Simulation summary

Crystal & Symmetry & System & Method & Remark & Result \\
\hline
Hf$_2$AlC MAX phase & - & - & TM & - & DOS near E$_F$ (about ±0.2 eV) 0.305 states/eV per atom \\
hexagonal Ti$_5$Si$_3$ & - & Fe$_\text{Si}$ defect, 1 of 12 replaced & HSE & - & DOS near E$_F$ (about ±0.4 eV) 0.475 states/eV per atom \\
ordered InTe$_{0.75}$S$_{0.25}$ & No. 6 & - & PET-MAD-S 1.6+D3(BJ) (machine-learned potential) & doubtful: it relaxed to a cell whose proportions differ from the given one's by over 8% & E$_f$ -0.48 eV per atom \\
magnesium cadmium telluride (MgCd$_6$Te$_7$) & No. 160 & Cd-site vanadium (site 1 of 6), 1 of 18 replaced & GGA-PBEsol & doubtful: the moment doesn't fit the electron count, so bands are partly filled on this k-mesh & total magnetic moment per cell 2.778 Bohr magnetons; largest single-site spin moment (m$_{max}$) 2.421 Bohr magnetons \\
intermetallic Ti$_2$NbAl$_5$(100) slab & No. 139 & 9.8-Å-thick slab & HSE & doubtful: it includes the strain energy of another functional's geometry & E$_{surf}$ 1.82 J/m^2 \\
ordered Sr$_{0.8}$Ca$_{0.2}$S & No. 139 & - & r²SCAN+rVV10 & - & E$_f$ -2.53 eV per atom \\
intermetallic MnGa$_{12}$(001) slab & No. 204 & 3.7-Å-thick slab & HSE12s & doubtful & vacuum work function 4.11 eV \\
ordered Ba$_{0.25}$Ca$_{0.75}$Al$_2$ & No. 8 & In$_\text{Al}$ defect (site 2 of 4), 1 of 24 replaced & SG4 & doubtful: it includes the strain energy of another functional's geometry & substitutional energy -0.04 eV \\
Li$_6$S$_2$Se(101) slab & No. 139 & 11.9-Å-thick slab & GGA-PBEsol & - & average nearest-neighbour interatomic distance 2.447 Å; extent of the slab's atomic coordinates along the surface normal 11.21 Å; minimum distance between any two atoms 2.392 Å \\
lanthanum rhodium antimonide (LaRhSb$_2$) & No. 129 & - & MACE-MPA-0 (machine-learned potential) & - & frequency of the lowest Γ-point optical mode (negative values denote imaginary frequencies) -27.84 cm^-1 \\
BaEu2NiO5 & Immm & La substituting for Ba, 1 in 4 & GGA-PBEsol & doubtful & total magnetic moment per cell 56.13 Bohr magnetons \\
CdZn2O3 & Cc & neutral Cd vacancy, 36-atom cell & DD-PBE0 & - & calculated largest eigenvalue gap in the neighborhood of the Fermi level 1.186 eV; calculated energy separation between the highest filled and lowest empty states 0.000 eV; total magnetic moment per cell 2 Bohr magnetons; largest single-site spin moment (m$_{max}$) 0.378 Bohr magnetons \\
intermetallic Cr$_5$MnRh$_6$ & No. 65 & - & GGA-PBEsol & not the ground state; doubtful & longitudinal wave speed c$_L$ in a polycrystal 6.222 km/s; aggregate shear-wave velocity V$_S$ 3.717 km/s; Debye temperature from elastic wave velocities 525.8 K \\
ScVFe4 & F-43m & neutral Fe vacancy, 24-atom cell & r²SCAN+rVV10 & doubtful & DOS near E$_F$ (about ±0.4 eV) 0.735 states/eV per atom; spin polarisation of the electronic states near the Fermi level -41.11 %; total magnetic moment per cell 21.92 Bohr magnetons; largest single-site spin moment (m$_{max}$) 2.712 Bohr magnetons \\
gold silver fluoride (AuAgF$_6$) & No. 149 & O$_\text{F}$ defect, 1 of 18 replaced & GGA-PBEsol & - & total magnetic moment per cell 1 Bohr magnetons; largest single-site spin moment (m$_{max}$) 0.432 Bohr magnetons \\
GaAl5P5As & Pm & Te substituting for P (site 1 of 5), 1 in 10 & r²SCAN+D4 & doubtful: it includes the strain energy of another functional's geometry & substitutional energy 1.71 eV \\
Fe3Si & Fm-3m & Pt substituting for Si, 1 in 8 & rev-vdW-DF2 & doubtful: it includes the strain energy of another functional's geometry & substitutional energy 1.90 eV \\
Pb6SSeTe4 & P1 & Sn substituting for Pb (next to 2 S and 4 Te), 1 in 18 & MVS & - & calculated largest eigenvalue gap in the neighborhood of the Fermi level 1.031 eV; calculated energy separation between the highest filled and lowest empty states 1.031 eV \\
yttrium zirconium arsenide (YZrAs) & No. 129 & (100) surface plane, 10.2-Å-thick slab & AM05 & doubtful: it includes the strain energy of another functional's geometry & E$_{surf}$ 1.61 J/m^2 \\
intermetallic RuNiAl$_{12}$ & No. 38 & neutral Ru$_\text{i}$ defect, supercell size: 28 atoms, reference: pure elements & PET-OMat-S (machine-learned potential) & - & ΔE$_f$ -0.40 eV \\
BaSr2Y3Ag3In3 & Imm2 & - & PET-OMAD-S (machine-learned potential) & - & G$_{Hill}$ 11.05 GPa; Hill-averaged Young's modulus 30.55 GPa; highest Gamma-point phonon wavenumber of the calculated cell 141.5 cm^-1; mixing energy relative to SrYAgIn and BaYAgIn in the F$\bar{4}$3m structure 1.136 meV/atom; Poisson's ratio (Hill) 0.382; longitudinal wave speed c$_L$ in a polycrystal 3.044 km/s \\
Ba2Pt4Cu5Au & Cmmm & - & PET-OMAD-S (machine-learned potential) & - & average volume per atom 17.9 Å³/atom \\
Rb$_2$MgCl$_2$Br$_2$ & No. 139 & neutral v$_\text{Br}$ defect, supercell size: 35 atoms, reference: pure elements & r²SCAN & - & ΔE$_f$ 4.46 eV \\
PdGaO2 & R-3m & (11-20) surface, 8.8 Å film & GGA-PBEsol & - & vacuum work function 4.67 eV \\